Computed values

CaCuFeGe₂ [I4̄m2], biaxial ε∥ = +2.4%, (001) plane / PBEsol+SOC (remark: not the ground state) / magnetic moment per atom 0.45 μ_B/atom
Cu₃Cd₂AsO₆ [C2/m] / r2SCAN meta-GGA / ⟨d⟩ from the Cu site to its 2 NNs 1.830 angstrom
Fe₅Al₃ [Cmmm] / BEEF-vdW / magnetic moment per atom 0.96 μ_B/atom
ordered Y₂Hf₁.₅Zr₁.₅O₉ [Cm], under 7.5 GPa / BEEF-vdW / calculated electronic band gap 3.02 eV